Simulation summary

Calculations on a vanadium dopant on a gallium site in monoclinic gallia (charge +1, spin 1/2, on the Ga site with 6 O at a mean 2.00 Å, about Cs symmetry, nucleus: O with 1 V at 1.87 Å and 2 Ga at 1.89 Å, 1.87 Å from the atom with the most spin) with HSE06 yield a principal ¹⁷O hyperfine value (smallest in size) of 4.34 MHz, a principal ¹⁷O hyperfine value (middle in size) of 4.51 MHz, a principal ¹⁷O hyperfine value (largest in size) of 9.44 MHz and a core-polarization part of the isotropic ¹⁷O hyperfine coupling of -3.92 MHz.

Calculations on the Ga_Ti–Va_O center in rutile titania (charge +2, spin 1/2, about C1 symmetry, nucleus: O with 3 Ti at 1.90 to 2.01 Å, 2.77 Å from the atom with the most spin, mean of 2 alike) with HSE06 yield a principal ¹⁷O hyperfine value (smallest in size) of -1.30 MHz, a principal ¹⁷O hyperfine value (middle in size) of -1.54 MHz, a principal ¹⁷O hyperfine value (largest in size) of -13.3 MHz and a core-polarization part of the isotropic ¹⁷O hyperfine coupling of 3.15 MHz.

Calculations on Nb on Hf's site next to interstitial O in monoclinic HfO2 (P21/c) (charge -2, spin 1/2, about C1 symmetry, nucleus: O with 2 Hf at 2.07 to 2.16 Å, 1 Nb at 2.08 Å and 2 O at 2.31 to 2.37 Å, part of the defect, 2.08 Å from the atom with the most spin) with HSE06 yield a principal ¹⁷O hyperfine value (smallest in size) of 1.97 MHz, a principal ¹⁷O hyperfine value (middle in size) of 5.55 MHz, a principal ¹⁷O hyperfine value (largest in size) of -11.8 MHz and a core-polarization part of the isotropic ¹⁷O hyperfine coupling of 1.84 MHz.

Calculations on a vacancy of Si in HfSiO4 (I41/amd) (charge +2, spin 2, about Cs symmetry, nucleus: O with 1 Si at 1.65 Å and 2 Hf at 2.15 to 2.25 Å, 2.59 Å from the atom with the most spin) with HSE06 (remark: a lower, rearranged state exists; the state is in doubt) yield a principal ¹⁷O hyperfine value (smallest in size) of 2.19 MHz, a principal ¹⁷O hyperfine value (middle in size) of -11.5 MHz, a principal ¹⁷O hyperfine value (largest in size) of -11.9 MHz and a core-polarization part of the isotropic ¹⁷O hyperfine coupling of 7.71 MHz.

Calculations on the point defect Cd_Mg in rock salt magnesia (charge +1, spin 1/2, about D2h symmetry, nucleus: O with 5 Mg at 2.12 to 2.16 Å and 1 Cd at 2.14 Å, with the most spin, mean of 2 alike) with HSE06 yield a principal ¹⁷O hyperfine value (smallest in size) of 9.42 MHz, a principal ¹⁷O hyperfine value (middle in size) of 9.59 MHz, a principal ¹⁷O hyperfine value (largest in size) of -102 MHz and a core-polarization part of the isotropic ¹⁷O hyperfine coupling of 31.6 MHz.

Calculations on the point defect Rh_Al in sapphire (aluminium oxide) (charge -3, spin 1/2, about C1 symmetry, nucleus: O with 3 Al at 1.79 to 1.86 Å and 1 Rh at 2.12 Å, 2.12 Å from the atom with the most spin) with HSE06 (remark: this charge is never the stable one) yield a principal ¹⁷O hyperfine value (smallest in size) of -31.5 MHz, a principal ¹⁷O hyperfine value (middle in size) of -31.8 MHz, a principal ¹⁷O hyperfine value (largest in size) of -60.8 MHz and a core-polarization part of the isotropic ¹⁷O hyperfine coupling of 6.76 MHz.

With HSE06, we obtain for the Ca_Zr–N_O center in monoclinic zirconium oxide (charge +2, spin 1/2, on the O site with 3 Zr at a mean 2.09 Å, about C1 symmetry, nucleus: O with 1 N at 1.37 Å and 3 Zr at 2.27 to 2.39 Å, 1.37 Å from the atom with the most spin) a principal ¹⁷O hyperfine value (smallest in size) of 6.70 MHz, a principal ¹⁷O hyperfine value (middle in size) of 9.14 MHz, a principal ¹⁷O hyperfine value (largest in size) of -55.8 MHz and a core-polarization part of the isotropic ¹⁷O hyperfine coupling of 15.2 MHz.

Calculations on the Cu_Zn–In_Zn center in zincite (zinc(II) oxide) (charge +1, spin 1/2, about C1 symmetry, nucleus: O with 4 Zn at 1.96 to 1.97 Å, 5.03 Å from the atom with the most spin) with HSE06 yield a principal ¹⁷O hyperfine value (smallest in size) of -0.67 MHz, a principal ¹⁷O hyperfine value (middle in size) of -0.67 MHz, a principal ¹⁷O hyperfine value (largest in size) of -2.22 MHz and a core-polarization part of the isotropic ¹⁷O hyperfine coupling of 0.37 MHz.